With DD-PBE0 on HSE06 geometries, we obtain for the Ag_Si defect in β-silicon carbide (3C polytype, charge 0, spin 3/2, about Td symmetry, nucleus: Si with 4 C at 1.85 to 1.89 Å, 3.12 Å from the atom with the most spin, mean of 12 alike) (remark: the isotropic part lacks core polarization) an A_iso(²⁹Si) of 5.20 MHz and a ²⁹Si anisotropic HFCC A_aniso (A∥ = A_iso + 2A_aniso) of -0.24 MHz.